tetragonal Co2Cu2Al in I4/mmm, No. 139, (001) face, 14.6-Å-thick slab
functional: PBEsol
remark: doubtful: it includes the strain energy of another functional's geometry
surface energy: 2.15 J/m²

orthorhombic SnGeO4 in P2_12_12, No. 18, (010) face, 10.2-Å-thick slab
functional: PBEsol
remark: doubtful: it includes the strain energy of another functional's geometry
surface energy: 1.38 J/m²

BeNi3Al2 in Cmmm, (010) surface, 12.0 Å film
functional: PBE
surface energy: 1.44 J/m²

trigonal Zn2SeTe in P3m1, No. 156, (11-20) face, 8.3-Å-thick slab
functional: PBEsol+U
remark: doubtful: it includes the strain energy of another functional's geometry
surface energy: 0.30 J/m²

tetragonal AlCu in P4/mmm, No. 123, (110) face, 15.8-Å-thick slab
functional: EAM (force field)
surface energy: 1.43 J/m²

orthorhombic PtPdSi2 in Pmn2_1, No. 31, (100) face, 5.4-Å-thick slab
functional: PBE
surface energy: 1.35 J/m²

cubic molybdenum (Mo) in Im-3m, No. 229, (110) face, 20.1-Å-thick slab
functional: PET-OMAD-S (machine-learned potential)
surface energy: 2.99 J/m²
lab value: Mo (Im-3m): mean surface energy = 2.6 J/m²

LiSiNO in Pca21, (100) surface, 13.1 Å film
functional: PBE
surface energy: 1.52 J/m²

orthorhombic Ti3MoN2 in Imm2, No. 44, (010) face, 4.1-Å-thick slab
functional: PET-MAD-S 1.6 (machine-learned potential)
surface energy: 2.12 J/m²

trigonal TaW2 in P-3m1, No. 164, (10-10) face, 15.8-Å-thick slab
functional: r2SCAN
remark: doubtful: it includes the strain energy of another functional's geometry
surface energy: 3.60 J/m²

monoclinic ZrTa2C3 in P2_1/m, No. 11, (100) face, 5.5-Å-thick slab
functional: r2SCAN+D3(BJ)-ATM
remark: doubtful: it includes the strain energy of another functional's geometry
surface energy: 3.62 J/m²

orthorhombic NbMo in Cmmm, No. 65, (010) face, 13.6-Å-thick slab
functional: PBEsol
surface energy: 2.73 J/m²

rhombohedral AlBAsSb in R3m, No. 160, (11-20) face, 5.8-Å-thick slab
functional: PET-MAD-S 1.6+D3(BJ) (machine-learned potential)
surface energy: 1.07 J/m²

orthorhombic TaW3Mo in Fmm2, No. 42, (010) face, 9.0-Å-thick slab
functional: EAM (force field)
surface energy: 2.37 J/m²

cubic Mn3Al in Fm-3m, No. 225, (110) face, 6.1-Å-thick slab
functional: SevenNet-l3i5 (machine-learned potential)
remark: not the ground state
surface energy: 1.81 J/m²

orthorhombic titanium(IV) oxide (TiO2) in Pnma, No. 62, (010) face, 7.4-Å-thick slab
functional: RPBE+U
remark: doubtful: it includes the strain energy of another functional's geometry
surface energy: 0.31 J/m²
lab value: TiO2 (rutile, P42/mnm): mean surface energy = 2.2 J/m² (calorimetry)